The band of the bend of OH bonded to Hf and Si (one mode per cell) at the reacting site before the step O-HfCl3* + N2H4 → O-HfCl2(NHNH2)* + HCl (earlier: HfCl4 binds at O-H and loses Cl as HCl) on α-cristobalite SiO$_{2}$(101) surface with 4.9 single silanol groups per nm² (1.6 nm² cell) was studied in rev-vdW-DF2 (remark: not checked against measurements), where its infrared intensity (per cell, field normal to the surface) equals 110 km/mol.

Within DFT-PBEsol, the band of the rock of CH3 bonded to N (mixed with the antisymmetric deformation of CH3 bonded to N; the highest in wavenumber of 3 such; 3 modes per cell) at the reacting site after the step Ge-H* + Hf(NMe2)4 → Ge-Hf(NMe2)3* + HNMe2 on Ge(100)-(2×1), with one H on each dimer atom (1.3 nm² cell) (remark: not checked against measurements; the product may have lower forms; rough, from few k-points) is found to have an infrared intensity (per cell, summed over both in-plane directions) of 150 km/mol.

The band of the skeletal bend at C bonded to four Si (mixed with the C-Si stretch of SiH3 bonded to C; one mode per cell) at the reacting site after the step SiH4(g) → SiH3* + H* (at the two atoms of one dimer (bare Si and bare C)) on bare silicon (001) surface with a 2×1 reconstruction (2.4 nm² cell) was studied in DFT-PBEsol (remark: not checked against measurements; the product may have lower forms; rough, from few k-points), where its infrared intensity (per cell, summed over both in-plane directions) equals 170 km/mol.

The band of the twist of CH2 bonded to C and Si (mixed with the rock of CH3 bonded to C; the higher in wavenumber of 2 such; one mode per cell) at the reacting site after the step N-H* + Si(nPr)Cl3 → N-Si(nPr)Cl2* + HCl on β-Si$_{3}$N$_{4}$(0001) with surface densities of 6.0 nm⁻² for NH$_{2}$ and 6.0 nm⁻² for NH (1.5 nm² cell) was studied in DFT-PBEsol (remark: not checked against measurements; the product may have lower forms), where its infrared intensity (per cell, field normal to the surface) equals 1.3 km/mol.

The band of the bend of OH bonded to two Al (the 3rd highest in wavenumber of 4 such; 2 modes per cell) at the reacting site before the step O-H* + SiMe3Cl → O-SiMe3* + HCl on hydroxylated alpha-Al$_{2}$O$_{3}$ (0001) carrying 15.3 × 10¹⁴ bridging OH/cm² (1.4 nm² cell) was studied in DFT-PBEsol (remark: not checked against measurements; less sure, as it couples to atoms that were held), where its infrared intensity (per cell, field normal to the surface) equals 5.1 km/mol.

Within DFT-PBEsol, the band of the bend of SiH bonded to three C (8 modes per cell) at the reacting site after the step Si-H* + HfCl4 → Si-HfCl3* + HCl on 4H-SiC(0001), with one H on each top Si atom (1.0 nm² cell) (remark: not checked against measurements; the product may have lower forms; less sure, as it couples to atoms that were held; rough, from few k-points) is found to have an infrared intensity (per cell, summed over both in-plane directions) of 3000 km/mol.

Within rev-vdW-DF2, the band of the O-C stretch of C bonded to Mo and O (the higher in wavenumber of 2 such; one mode per cell) at the reacting site after the step Mo(CO)6 → Mo(CO)5* + CO on hydroxylated monoclinic HfO$_{2}$(-111) with terminal and bridging OH densities of 2.3 and 2.3 nm⁻² respectively (1.3 nm² cell) (remark: not checked against measurements; the product may have lower forms) is found to have an infrared intensity (per cell, field normal to the surface) of 480 km/mol.

The band of the rock of CH3 bonded to Si (the highest in wavenumber of 3 such; 3 modes per cell) at the reacting site after the step N-H* + SiMe3(NMe2) → N-SiMe3* + HNMe2 on AlN(10-10) fully covered with Al–NH$_{2}$ and N–H groups (one adsorbate per top-layer Al or N) (0.9 nm² cell) was studied in rev-vdW-DF2 (remark: not checked against measurements; the product may have lower forms), where its infrared intensity (per cell, field normal to the surface) equals 9.2 km/mol.

Within DFT-PBEsol, the band of the antisymmetric Ga-N stretch of NH bonded to three Ga (mixed with the skeletal bend at NH bonded to three Ga; skeletal bend at Ga bonded to three N and O; 11 modes per cell) on GaN(10-10) fully covered with Ga–OH and N–H groups (one adsorbate per top-layer Ga or N) (1.0 nm² cell) (remark: not checked against measurements; less sure, as it couples to atoms that were held) is found to have an infrared intensity (per cell, field normal to the surface) of 0.7 km/mol.